First-principles data

Crystal  Space group  System  Functional  Remark  Ordinary weak-field Hall coefficient at 295 K (negative if electron-like) (field along a) [×10⁻¹⁰ m³/C]  Ordinary weak-field Hall coefficient at 295 K (negative if electron-like) (field along b) [×10⁻¹⁰ m³/C]  Ordinary weak-field Hall coefficient at 295 K (negative if electron-like) (field along c) [×10⁻¹⁰ m³/C]  Ordinary weak-field Hall coefficient at 295 K (negative if electron-like) (averaged over directions) [×10⁻¹⁰ m³/C]
CaPtGe  Pnma, no. 62  r²SCAN geometry, b < a < c setting  PBEsol + Boltzmann transport with a constant mean free path  the same calculation in r2SCAN missed its lab check; a component's sign depends on the scattering that is assumed  4.03  -0.842  -2.72  0.156